| Formula | System | Functional | Remark | Energy of the equally strained crystal that it was cut from relative to the bulk monoclinic (P21/c) phase without strain [meV per cation] |
|---|---|---|---|---|
| substrate-free HfO₂ film with a thickness of 8 cation layers, cut parallel to the (101) plane of the polar Pca21 crystal | polar c axis, -1.5% in-plane biaxial strain, unpassivated | r²SCAN on r²SCAN+rVV10 geometries | not checked against measurements | 88.0 |